Relaxed structures from a DFT study of interstitial Ta at the perfect 60° dislocation in Si (Fd-3m)

They can include metastable forms and reference structures, such as a clean host or a free molecule. Learned potentials proposed many of the starting structures, and made any amorphous part.

The defect in the dipole's cell (Si576Ta, charge +2, net moment 1 μB), relaxed in r2SCAN:
577
Lattice="18.2425 -18.9558 -1.0481 21.6862 18.9558 0.6063 0 0 15.3992" pbc="T T T"
Si 23.836 -0.428 -0.201
Si 25.966 0.436 -0.185
Si 17.627 -2.766 -0.064
Si 19.817 -16.199 0.006
Si 22.103 -15.403 0.02
Si 20.049 -6.729 0.049
Si 22.262 -5.937 0.049
Si 15.477 -3.6 0.004
Si 22.111 -3.573 -0.035
Si 24.324 -2.763 -0.016
Si 15.478 -15.432 0.061
Si 15.632 -13.081 0.132
Si 22.27 -13.036 0.069
Si 17.839 -12.252 0.086
Si 24.545 -12.277 0.111
Si 17.887 -9.893 0.104
Si 24.594 -9.884 0.108
Si 20.099 -9.091 0.08
Si 13.499 -6.833 0.143
Si 26.853 -6.671 0.122
Si 15.642 -5.952 0.084
Si 29.107 -3.315 0.146
Si 11.3 -3.178 0.141
Si 13.539 -9.15 0.172
Si 26.853 -9.092 0.167
Si 29.1 -5.768 0.189
Si 11.339 -9.88 0.34
Si 31.543 -2.638 0.349
Si 10.89 -0.93 0.33
Si 32.233 -0.329 0.444
Si 9.129 -6.141 0.479
Si 38.791 -0.421 0.509
Si 34.505 0.397 0.514
Si 6.914 -6.779 0.603
Si 9.145 -3.856 0.587
Si 34.946 2.732 0.723
Si 4.992 -2.744 0.754
Si 30.791 3.844 0.893
Si 33.023 6.771 0.876
Si 5.433 -0.409 0.968
Si 7.708 0.309 1.038
Si 1.141 0.415 0.971
Si 30.808 6.129 0.998
Si 8.397 2.617 1.133
Si 28.597 9.871 1.138
Si 29.054 0.914 1.153
Si 28.636 3.16 1.339
Si 10.839 3.283 1.341
Si 10.841 5.735 1.296
Si 26.435 6.827 1.334
Si 13.087 9.057 1.315
Si 26.397 9.144 1.307
Si 24.302 13.075 1.347
Si 17.67 5.916 1.428
Si 24.295 5.942 1.399
Si 13.091 6.631 1.359
Si 19.881 6.711 1.421
Si 19.835 9.078 1.398
Si 15.341 9.861 1.372
Si 22.043 9.89 1.371
Si 22.095 12.248 1.392
Si 15.391 12.256 1.37
Si 17.662 13.025 1.408
Si 24.458 15.425 1.417
Si 15.614 2.721 1.491
Si 22.325 2.727 1.525
Si 17.819 3.552 1.502
Si 24.461 3.589 1.487
Si 17.831 15.393 1.458
Si 20.115 16.193 1.473
Si 13.971 -0.461 1.668
Si 20.539 -0.426 1.717
Si 16.109 0.385 1.654
Si 22.717 0.383 1.711
Si 27.199 -0.3 1.757
Si 18.752 -15.399 1.943
Si 18.755 -3.575 1.877
Si 25.564 -3.53 1.931
Si 14.377 -2.809 1.923
Si 20.941 -2.772 1.864
Si 16.515 -16.236 1.966
Si 18.925 -13.039 2.001
Si 21.164 -12.241 1.995
Si 21.218 -9.874 2.005
Si 16.794 -9.1 2.034
Si 23.457 -9.09 2.022
Si 16.737 -6.747 2.01
Si 23.424 -6.711 1.984
Si 18.922 -5.934 1.966
Si 25.664 -5.91 2.019
Si 12.364 -3.908 2.046
Si 27.793 -2.618 2.003
Si 14.574 -12.261 2.065
Si 14.61 -9.925 2.093
Si 27.977 -9.934 2.11
Si 30.233 -6.625 2.138
Si 12.436 -6.19 2.121
Si 32.52 -5.883 2.244
Si 10.237 -9.161 2.303
Si 32.642 -3.497 2.281
Si 34.987 -2.761 2.345
Si 31.174 0.709 2.265
Si 10.23 -6.862 2.365
Si 35.499 -0.43 2.436
Si 5.866 -5.958 2.55
Si 8.128 -2.949 2.546
Si 37.767 0.383 2.453
Si 5.94 -3.632 2.648
Si 33.959 3.616 2.666
Si 10.847 -0.897 2.776
Si 31.758 2.934 2.751
Si 34.053 5.946 2.772
Si 2.186 -0.393 2.896
Si 4.475 0.407 2.935
Si 8.569 -0.668 2.958
Si 4.949 2.743 2.993
Si 29.714 6.832 2.972
Si 29.697 9.135 3.035
Si 7.297 3.462 3.059
Si 7.418 5.852 3.092
Si 27.546 6.056 3.24
Si 9.708 6.589 3.197
Si 11.962 9.897 3.222
Si 25.306 9.945 3.223
Si 12.148 2.62 3.32
Si 14.283 5.875 3.304
Si 16.516 6.694 3.341
Si 23.179 6.749 3.308
Si 16.48 9.075 3.306
Si 23.13 9.102 3.29
Si 18.714 9.873 3.315
Si 18.771 12.239 3.329
Si 25.344 12.271 3.258
Si 21.011 13.038 3.326
Si 25.552 2.786 3.434
Si 14.393 3.494 3.381
Si 21.135 3.559 3.385
Si 27.635 3.732 3.367
Si 21.001 5.931 3.359
Si 21.189 15.398 3.386
Si 23.433 16.226 3.369
Si 12.694 0.304 3.5
Si 18.96 2.74 3.455
Si 17.208 -0.43 3.621
Si 23.976 -0.446 3.624
Si 19.366 0.399 3.595
Si 26.11 0.484 3.685
Si 15.487 -3.605 3.85
Si 22.114 -3.565 3.807
Si 17.635 -2.77 3.791
Si 24.34 -2.785 3.817
Si 19.817 -16.196 3.858
Si 15.462 -15.431 3.899
Si 22.1 -15.396 3.87
Si 22.268 -13.031 3.919
Si 17.837 -12.253 3.934
Si 20.1 -9.09 3.928
Si 20.05 -6.724 3.895
Si 15.641 -5.959 3.939
Si 22.266 -5.933 3.896
Si 11.223 -2.997 3.855
Si 15.626 -13.077 3.971
Si 24.543 -12.272 3.958
Si 17.887 -9.892 3.953
Si 24.593 -9.881 3.956
Si 26.852 -9.093 4.014
Si 13.511 -6.873 4.048
Si 26.85 -6.672 3.964
Si 29.093 -5.768 4.035
Si 29.088 -3.313 3.983
Si 13.543 -9.184 4.051
Si 11.335 -9.905 4.195
Si 31.509 -2.644 4.188
Si 32.058 -0.308 4.205
Si 9.139 -6.094 4.317
Si 34.401 0.409 4.324
Si 6.923 -6.75 4.444
Si 9.138 -3.796 4.412
Si 38.802 -0.427 4.365
Si 5.017 -2.743 4.62
Si 34.92 2.733 4.559
Si 33.012 6.742 4.734
Si 1.131 0.42 4.816
Si 30.81 3.781 4.758
Si 5.535 -0.42 4.857
Si 30.795 6.081 4.859
Si 7.879 0.289 4.975
Si 8.431 2.624 4.992
Si 28.6 9.897 4.981
Si 10.847 5.741 5.149
Si 26.417 6.871 5.122
Si 26.39 9.183 5.126
Si 10.855 3.293 5.198
Si 24.271 5.99 5.242
Si 13.095 6.634 5.209
Si 13.089 9.058 5.165
Si 19.829 9.098 5.241
Si 15.342 9.861 5.223
Si 22.042 9.898 5.222
Si 15.394 12.253 5.222
Si 22.096 12.256 5.244
Si 24.308 13.074 5.207
Si 15.606 2.725 5.341
Si 28.729 2.955 5.292
Si 24.444 3.652 5.313
Si 17.668 5.917 5.282
Si 19.872 6.737 5.266
Si 17.665 13.019 5.26
Si 17.835 15.384 5.31
Si 24.474 15.427 5.28
Si 20.116 16.189 5.321
Si 22.232 2.864 5.354
Si 17.817 3.549 5.363
Si 13.848 -0.503 5.496
Si 20.53 -0.4 5.527
Si 22.748 0.241 5.49
Si 16.015 0.379 5.497
Si 18.764 -3.564 5.731
Si 20.958 -2.757 5.708
Si 27.219 -0.325 5.692
Si 16.501 -16.232 5.81
Si 18.745 -15.402 5.793
Si 21.162 -12.244 5.847
Si 23.418 -6.713 5.836
Si 18.936 -5.927 5.816
Si 12.293 -3.737 5.809
Si 25.57 -3.549 5.77
Si 14.382 -2.81 5.761
Si 18.92 -13.042 5.851
Si 14.59 -12.275 5.921
Si 21.215 -9.876 5.856
Si 16.802 -9.094 5.885
Si 23.455 -9.094 5.874
Si 16.749 -6.738 5.86
Si 12.389 -6.062 5.937
Si 25.663 -5.929 5.874
Si 27.794 -2.646 5.867
Si 14.628 -9.948 5.953
Si 27.978 -9.928 5.96
Si 30.233 -6.619 5.985
Si 10.242 -9.142 6.143
Si 32.519 -5.873 6.088
Si 32.641 -3.483 6.121
Si 10.222 -6.839 6.205
Si 34.986 -2.756 6.187
Si 35.458 -0.419 6.246
Si 31.36 0.643 6.222
Si 37.746 0.386 6.284
Si 5.886 -5.949 6.406
Si 8.189 -2.948 6.42
Si 29.078 0.868 6.409
Si 5.985 -3.621 6.512
Si 33.993 3.621 6.531
Si 31.806 2.927 6.629
Si 34.068 5.948 6.628
Si 2.167 -0.39 6.727
Si 4.437 0.418 6.745
Si 4.949 2.748 6.834
Si 29.711 6.859 6.812
Si 8.77 -0.724 6.915
Si 7.297 3.477 6.899
Si 7.417 5.862 6.937
Si 29.7 9.159 6.875
Si 9.708 6.596 7.045
Si 27.687 3.942 7.115
Si 27.491 6.216 7.059
Si 23.14 9.128 7.144
Si 11.963 9.901 7.07
Si 25.329 9.931 7.085
Si 25.364 12.265 7.114
Si 12.15 2.59 7.179
Si 14.388 3.484 7.236
Si 14.279 5.869 7.156
Si 21.01 6.009 7.202
Si 16.51 6.693 7.193
Si 23.197 6.784 7.171
Si 16.477 9.072 7.157
Si 18.712 9.865 7.173
Si 18.769 12.232 7.184
Si 21.007 13.035 7.179
Si 21.181 15.394 7.236
Si 23.418 16.229 7.213
Si 18.986 2.754 7.309
Si 25.677 2.87 7.291
Si 21.122 3.677 7.301
Si 17.236 -0.407 7.444
Si 12.754 0.278 7.423
Si 19.421 0.418 7.45
Ta 23.446 1.921 7.352
Si 23.803 -0.639 7.468
Si 25.925 0.409 7.536
Si 17.636 -2.751 7.637
Si 19.818 -16.2 7.707
Si 22.104 -15.404 7.72
Si 20.044 -6.725 7.75
Si 15.483 -3.592 7.704
Si 22.087 -3.574 7.668
Si 24.354 -2.913 7.703
Si 15.475 -15.432 7.762
Si 15.631 -13.081 7.832
Si 22.27 -13.036 7.769
Si 17.838 -12.251 7.786
Si 24.545 -12.277 7.81
Si 17.887 -9.891 7.804
Si 24.594 -9.883 7.808
Si 20.1 -9.091 7.781
Si 13.502 -6.83 7.843
Si 26.854 -6.671 7.824
Si 15.646 -5.946 7.784
Si 22.262 -5.944 7.753
Si 29.103 -3.314 7.846
Si 11.301 -3.177 7.841
Si 13.54 -9.149 7.871
Si 26.853 -9.093 7.868
Si 29.101 -5.769 7.889
Si 11.338 -9.881 8.04
Si 31.542 -2.641 8.05
Si 10.893 -0.929 8.028
Si 32.223 -0.33 8.145
Si 9.13 -6.139 8.18
Si 38.792 -0.422 8.209
Si 34.499 0.397 8.214
Si 6.914 -6.775 8.303
Si 9.146 -3.854 8.286
Si 34.941 2.732 8.425
Si 4.992 -2.742 8.454
Si 30.788 3.838 8.586
Si 33.019 6.768 8.575
Si 5.434 -0.408 8.667
Si 7.709 0.31 8.736
Si 1.142 0.414 8.671
Si 30.802 6.125 8.7
Si 29.027 0.891 8.849
Si 8.398 2.618 8.831
Si 28.6 9.876 8.84
Si 10.84 3.285 9.04
Si 10.841 5.737 8.995
Si 26.436 6.837 9.046
Si 13.087 9.057 9.014
Si 26.397 9.155 9.007
Si 24.302 13.077 9.048
Si 28.638 3.137 9.057
Si 17.67 5.921 9.128
Si 24.278 5.995 9.1
Si 13.091 6.632 9.058
Si 19.874 6.736 9.134
Si 19.829 9.096 9.104
Si 15.341 9.862 9.073
Si 22.041 9.896 9.079
Si 15.391 12.256 9.07
Si 22.094 12.253 9.095
Si 17.663 13.023 9.111
Si 24.458 15.427 9.117
Si 15.615 2.725 9.194
Si 17.82 3.556 9.21
Si 17.831 15.391 9.16
Si 20.116 16.191 9.173
Si 22.253 2.895 9.278
Si 24.493 3.664 9.258
Si 13.978 -0.458 9.369
Si 20.553 -0.375 9.437
Si 22.774 0.326 9.429
Si 16.117 0.391 9.358
Si 27.163 -0.318 9.473
Si 18.752 -15.399 9.643
Si 18.765 -3.55 9.58
Si 14.38 -2.806 9.623
Si 20.961 -2.743 9.579
Si 16.514 -16.236 9.666
Si 18.924 -13.04 9.7
Si 21.164 -12.242 9.695
Si 21.217 -9.875 9.705
Si 16.797 -9.093 9.734
Si 23.457 -9.094 9.724
Si 16.743 -6.736 9.71
Si 23.422 -6.715 9.691
Si 18.932 -5.918 9.668
Si 25.668 -5.934 9.735
Si 12.366 -3.905 9.745
Si 25.58 -3.557 9.681
Si 27.799 -2.629 9.713
Si 14.572 -12.26 9.764
Si 14.611 -9.922 9.793
Si 27.977 -9.934 9.812
Si 30.233 -6.628 9.838
Si 12.437 -6.187 9.82
Si 32.521 -5.884 9.944
Si 10.238 -9.16 10.003
Si 32.642 -3.499 9.982
Si 34.987 -2.762 10.045
Si 31.157 0.698 9.967
Si 10.231 -6.86 10.065
Si 35.497 -0.431 10.134
Si 8.127 -2.949 10.246
Si 37.766 0.382 10.152
Si 5.866 -5.958 10.251
Si 5.94 -3.632 10.348
Si 33.946 3.614 10.365
Si 10.848 -0.897 10.473
Si 31.739 2.928 10.458
Si 34.05 5.944 10.472
Si 2.188 -0.394 10.597
Si 4.476 0.406 10.635
Si 8.569 -0.667 10.658
Si 4.95 2.742 10.693
Si 29.715 6.833 10.675
Si 29.698 9.136 10.735
Si 7.297 3.462 10.758
Si 7.418 5.851 10.792
Si 27.548 6.057 10.947
Si 9.708 6.589 10.897
Si 11.963 9.895 10.921
Si 25.307 9.945 10.928
Si 12.147 2.621 11.02
Si 14.283 5.876 11.004
Si 16.516 6.694 11.043
Si 23.181 6.751 11.034
Si 16.48 9.074 11.008
Si 23.13 9.104 10.998
Si 18.714 9.872 11.028
Si 18.771 12.238 11.036
Si 25.344 12.271 10.959
Si 21.012 13.037 11.031
Si 14.392 3.494 11.083
Si 27.649 3.733 11.079
Si 21.002 5.933 11.056
Si 21.189 15.396 11.088
Si 23.433 16.225 11.071
Si 12.694 0.304 11.198
Si 18.959 2.738 11.16
Si 25.572 2.786 11.156
Si 21.132 3.565 11.215
Si 17.215 -0.427 11.328
Si 19.377 0.399 11.333
Si 23.977 -0.432 11.374
Si 26.119 0.479 11.413
Si 15.488 -3.603 11.548
Si 22.12 -3.563 11.52
Si 17.635 -2.767 11.496
Si 19.817 -16.196 11.557
Si 15.459 -15.43 11.596
Si 22.1 -15.397 11.569
Si 22.268 -13.032 11.618
Si 17.836 -12.252 11.632
Si 20.1 -9.088 11.628
Si 20.051 -6.722 11.596
Si 15.642 -5.957 11.64
Si 22.267 -5.932 11.6
Si 11.223 -2.996 11.554
Si 24.344 -2.777 11.551
Si 15.625 -13.077 11.669
Si 24.543 -12.275 11.658
Si 17.887 -9.891 11.652
Si 24.593 -9.884 11.658
Si 26.852 -9.098 11.72
Si 13.513 -6.872 11.747
Si 26.851 -6.679 11.682
Si 29.095 -5.776 11.736
Si 29.091 -3.326 11.693
Si 13.543 -9.182 11.751
Si 11.336 -9.904 11.895
Si 31.51 -2.646 11.89
Si 32.058 -0.309 11.907
Si 9.139 -6.094 12.017
Si 34.402 0.409 12.022
Si 6.924 -6.752 12.144
Si 9.138 -3.796 12.111
Si 38.803 -0.427 12.063
Si 5.016 -2.745 12.32
Si 34.915 2.734 12.257
Si 33.012 6.744 12.434
Si 1.131 0.42 12.515
Si 30.798 3.785 12.466
Si 5.535 -0.421 12.557
Si 30.798 6.083 12.562
Si 7.879 0.288 12.674
Si 8.431 2.624 12.692
Si 28.6 9.896 12.683
Si 10.847 5.74 12.849
Si 26.424 6.866 12.835
Si 26.394 9.176 12.828
Si 10.854 3.292 12.898
Si 24.296 5.95 12.943
Si 13.095 6.633 12.91
Si 13.088 9.057 12.866
Si 19.835 9.078 12.949
Si 15.342 9.86 12.924
Si 22.044 9.89 12.932
Si 22.096 12.25 12.948
Si 15.394 12.252 12.923
Si 24.308 13.07 12.909
Si 15.603 2.722 13.042
Si 28.717 2.979 13.032
Si 24.452 3.596 13.05
Si 17.668 5.91 12.982
Si 19.88 6.711 12.985
Si 17.664 13.02 12.963
Si 17.835 15.384 13.012
Si 24.474 15.424 12.981
Si 20.116 16.189 13.022
Si 22.322 2.726 13.1
Si 17.815 3.543 13.072
Si 13.841 -0.505 13.194
Si 16.007 0.375 13.197
Si 22.724 0.381 13.226
Si 20.555 -0.426 13.253
Si 18.761 -3.577 13.432
Si 20.946 -2.772 13.42
Si 27.262 -0.336 13.399
Si 16.5 -16.231 13.506
Si 18.744 -15.402 13.49
Si 18.92 -13.042 13.549
Si 21.161 -12.244 13.546
Si 23.42 -6.716 13.538
Si 18.93 -5.935 13.517
Si 12.292 -3.738 13.508
Si 25.559 -3.536 13.505
Si 14.38 -2.812 13.46
Si 14.591 -12.275 13.62
Si 21.214 -9.877 13.555
Si 16.8 -9.097 13.585
Si 23.455 -9.095 13.573
Si 16.746 -6.743 13.56
Si 12.388 -6.062 13.636
Si 25.659 -5.915 13.58
Si 27.798 -2.655 13.57
Si 14.627 -9.95 13.653
Si 27.979 -9.933 13.663
Si 30.234 -6.622 13.688
Si 10.24 -9.143 13.843
Si 32.519 -5.874 13.789
Si 32.643 -3.483 13.823
Si 10.222 -6.841 13.904
Si 34.985 -2.753 13.886
Si 35.459 -0.417 13.944
Si 31.376 0.652 13.923
Si 37.747 0.387 13.982
Si 5.883 -5.955 14.106
Si 8.188 -2.95 14.119
Si 29.1 0.879 14.11
Si 5.984 -3.625 14.212
Si 33.996 3.625 14.23
Si 31.809 2.936 14.332
Si 34.07 5.95 14.328
Si 2.167 -0.39 14.427
Si 4.437 0.418 14.445
Si 4.948 2.748 14.534
Si 29.706 6.852 14.513
Si 8.768 -0.726 14.615
Si 7.297 3.476 14.599
Si 7.417 5.861 14.638
Si 29.7 9.152 14.575
Si 9.708 6.593 14.746
Si 27.573 3.895 14.836
Si 27.501 6.177 14.76
Si 23.142 9.092 14.846
Si 11.963 9.899 14.771
Si 25.325 9.919 14.785
Si 25.362 12.255 14.814
Si 12.147 2.589 14.878
Si 14.385 3.483 14.936
Si 14.279 5.867 14.856
Si 21.017 5.915 14.908
Si 16.511 6.69 14.892
Si 23.198 6.737 14.872
Si 16.477 9.069 14.856
Si 18.714 9.858 14.873
Si 18.77 12.228 14.884
Si 21.006 13.035 14.879
Si 21.181 15.394 14.936
Si 23.418 16.229 14.912
Si 18.995 2.741 15.009
Si 25.566 2.788 14.97
Si 21.177 3.553 14.996
Si 17.221 -0.425 15.141
Si 12.75 0.276 15.121
Si 19.399 0.393 15.147
